DFT results

Experiment gives Ga0.4In0.6As (alloy, F-43m) an electron mass of 0.038 m_e (300 K, n-type, n = 1e18 to 1e19 cm-3, infrared reflectivity). With r2SCAN+D3(BJ), we obtain for In₃Ga₂As₅ [C2] a CBM effective mass of 0.03 mₑ.
Calculations on a two-dimensional structure of InSiS₃ with HSE06 yield a CBM effective mass of 0.27 mₑ.